The (010) surface of Sr2ZnNBi in P21/m (6.3 Å film) was studied in DFT (PBEsol) (remark: doubtful), where its ionization potential equals 3.67 eV.

Within optB86b-vdW, an atomically thin sheet of MoWS₂Se₂ in No. 10 (2 layers) is found to have an ionization potential of 4.88 eV.

Within hybrid DFT (HSE06), the RuLiO₃(001) surface in No. 62 (10.0 Å film) is found to have an ionization potential of 6.24 eV.

The (11-20) surface of InAl3N2As2 in P3m1 (9.1 Å film) was studied in HSE12s (remark: doubtful: this k-mesh is coarse for a metal), where its ionization potential equals 5.13 eV.

Within DFT (r2SCAN), the NaICl₂(101̄0) surface in No. 194 (3.8 Å film) is found to have an ionization potential of 6.17 eV.

Within hybrid DFT (HSE06), the NbZnF₆(112̄0) surface in No. 148 (10.5 Å film) is found to have an ionization potential of 4.43 eV.

Within r²SCAN+rVV10, the strontium hexafluorogermanate(001) surface in No. 225 (12.6 Å film) is found to have an ionization potential of 9.20 eV.

the MnMg₂Se₃(100) surface in No. 44 (8.4 Å film) was studied in DFT (r2SCAN) (remark: not the ground state), where its ionization potential equals 5.79 eV.

Within DFT (r2SCAN), the potassium monophosphide(100) surface in No. 19 (15.0 Å film) is found to have an ionization potential of 2.46 eV.

the Cd₄MgS₅(112̄0) surface in No. 160 (4.1 Å film) was studied in hybrid DFT (HSE06), where its ionization potential equals 6.73 eV.

The (11-20) surface of CsSrBr3 in R3c (8.4 Å film) was studied in DFT (r2SCAN), where its ionization potential equals 6.79 eV.

Within MS1, the Sn₂GeSi(110) surface in No. 122 (8.6 Å film, hydrogen-capped) is found to have an ionization potential of 4.71 eV.

Within DFT-LDA, the OsRuTe₄(110) surface in No. 10 (12.8 Å film) is found to have an ionization potential of 4.70 eV.

Within DFT (PBEsol), the NiCs₂Br₅(100) surface in No. 107 (11.3 Å film) is found to have an ionization potential of 5.80 eV.

Within r²SCAN+D3(BJ)-ATM, Sn_Zr⁰ in a sheet of SnZrS₄ (36-atom cell) is found to have an ionization potential of 7.00 eV.

An atomically thin sheet of scandium(III) selenide in No. 166 (3 layers) was studied in rVV10, where its ionization potential equals 6.32 eV.

Within BEEF-vdW, an atomically thin sheet of RhPoBr in No. 12 (3 layers) is found to have an ionization potential of 5.22 eV.

Measurements on ZnO (P63mc) find an ionisation energy of 7.4 eV. the zinc oxide(100) surface in No. 62 (19.8 Å film) was studied in r²SCAN-L, where its ionization potential equals 5.72 eV.

the MgBaS₂(100) surface in No. 62 (7.1 Å film) was studied in DFT (r2SCAN), where its ionization potential equals 5.23 eV.

Within hybrid DFT (HSE06), the sodium diselenide(112̄0) surface in No. 194 (9.3 Å film) is found to have an ionization potential of 4.73 eV.

The (010) surface of La3ScO6 in Amm2 (4.7 Å film) was studied in HSE12s+SOC (remark: doubtful: the cell's symmetry or starting geometry may have kept it from a lower structure), where its ionization potential equals 4.64 eV.

the copper(II) tantalate(001) surface in No. 2 (11.9 Å film) was studied in DFT (r2SCAN) (remark: not the ground state), where its ionization potential equals 5.42 eV.

The (100) surface of Mg3S2Se in Immm (5.6 Å film) was studied in hybrid DFT (HSE06), where its ionization potential equals 5.19 eV.

Within DFT (PBEsol), the SnAu₂SrSe₄(010) surface in No. 23 (11.8 Å film) is found to have an ionization potential of 5.11 eV.